Simulation summary

baddeleyite-type HfO<sub>2</sub>, Hf-site In adjacent to O-site S (In<sub>Hf</sub>–S<sub>O</sub>), charge +3, on the O site with 4 Hf at 2.14 to 2.25 Å, atom: S with 2 O at 1.60 to 1.62 Å, 1 In at 2.59 Å and 3 Hf at 2.67 to 3.28 Å, part of the defect by HSE06 ΔSCF on r²SCAN geometries (remark: such values missed their lab check, which had only other elements) -> S 2p BE shift referenced to the sulfur-on-oxygen defect with charge 0 6.10 eV